First-principles data

Cd3HgBeSTe4 in Pm, no. 6 was studied in PBEsol, where its enthalpy of mixing ΔH_mix from the R3m end members Cd4BeSTe4 and Hg4BeSTe4 equals -1.669 meV per atom. Within r2SCAN0, Cd3Hg5Be2S2Te8 in Pm (remark: doubtful: it includes the strain energy of another functional's geometry) is found to have an enthalpy of mixing ΔH_mix from the R3m end members Cd4BeSTe4 and Hg4BeSTe4 of -4.965 meV per atom.